First-principles data

- substitutional P at a Si dangling-bond site with two C and one N back bonds near the nitrided SiO2/4H-SiC(11-20) interface, 0.7 Å on the 4H-SiC side of interface 2: r2SCAN meta-GGA (remark: one site in one model; one charge is only metastable; the same calculation in HSE06 missed its lab check) position of the +2/+1 charge transition level relative to the valence-band maximum of 4H-SiC -0.54 eV, position of the 0/-1 charge transition level relative to the valence-band maximum of 4H-SiC 3.43 eV, position of the 0/-2 charge transition level relative to the valence-band maximum of 4H-SiC 3.35 eV, position of the -1/-2 charge transition level relative to the valence-band maximum of 4H-SiC 3.27 eV